Computed values

With hybrid DFT (HSE06), we obtain for Be on C's site next to Be on C's site in C in Fd-3m (charge 0, spin 1, about C3v symmetry, nucleus: C with 4 C at 1.54 Å, 2.45 Å from the atom with the most spin, mean of 6 alike) an isotropic ¹³C hyperfine coupling constant of 6.87 MHz, a ¹³C anisotropic hyperfine parameter b (A∥ = a + 2b) of 2.08 MHz, a net unpaired spin inside the atomic Voronoi polyhedron of 0.028 electrons, a s-projected spin magnetization within the atom's PAW sphere of 0.003 electrons and a local p-channel spin population (PAW-sphere projection) of 0.020 electrons.
With DD-PBE0 on HSE06 geometries, we obtain for the Mg–Mg complex (Mg<sub>Si</sub>–Mg<sub>Si</sub>) in 4H-silicon carbide in P6<sub>3</sub>mc, No. 186 (4H polytype, charge -1, spin 3/2, on the hexagonal site of Si and the quasi-cubic site of Si, about C1 symmetry, nucleus: C with 3 Si at 1.85 to 1.86 Å and 1 Mg at 2.15 Å, 3.49 Å from the atom with the most spin) an isotropic ¹³C hyperfine coupling constant of 11.8 MHz, a ¹³C anisotropic hyperfine parameter b (A∥ = a + 2b) of 14.2 MHz and a net unpaired spin inside the atomic Voronoi polyhedron of 0.445 electrons.